Calculated properties

RePt₈ (#139); PET-OMat-S (machine-learned potential); formation energy per atom: -0.07 eV per atom